Calculated properties

Task: estimate the r2SCAN result for Sm2O2Te in No. 139.
Answer: heat of formation -3.23 eV per atom

Task: estimate the r2SCAN result for CaYNiH5 in No. 40.
Answer: heat of formation -0.63 eV per atom

Task: estimate the r2SCAN result for MgPtTe in No. 216.
Answer: heat of formation -0.73 eV per atom

Q: What does r2SCAN+rVV10 give for HgZn3Te4 in No. 121?
A: The heat of formation is -0.44 eV per atom.

Q: What does r2SCAN give for chalcopyrite MgSiP2 in I-42d?
A: The heat of formation is -0.53 eV per atom.

Task: estimate the r2SCAN result for perovskite yttrium orthoscandate.
Answer: heat of formation -3.85 eV per atom

Task: estimate the r2SCAN+rVV10 result for La2OsIrI in P-6m2.
Answer: heat of formation -0.85 eV per atom

Task: estimate the PBEsol result for Li2HgGeO4 in No. 121.
Answer: heat of formation -1.59 eV per atom

Q: What does optB86b-vdW give for NaBaP in No. 189?
A: The heat of formation is -0.87 eV per atom.

Task: estimate the r2SCAN result for BaPtGeH in No. 156.
Answer: heat of formation -0.65 eV per atom

Task: estimate the r2SCAN+rVV10 result for LiCaCl3 in R-3c.
Answer: heat of formation -2.49 eV per atom

Task: estimate the r2SCAN+rVV10 result for LiTcO2F4 in No. 113.
Answer: heat of formation -2.27 eV per atom

Q: What does r2SCAN+rVV10 give for Rb3AuPb4 in No. 115?
A: The heat of formation is -0.29 eV per atom.

Q: What does r2SCAN give for AgThTeF3 in No. 160?
A: The heat of formation is -2.73 eV per atom.

Task: estimate the r2SCAN result for Mg2AuAl3 in No. 63 (spin-restricted).
Answer: heat of formation -0.18 eV per atom

Q: What does r2SCAN give for BTON in No. 144?
A: The heat of formation is -2.66 eV per atom.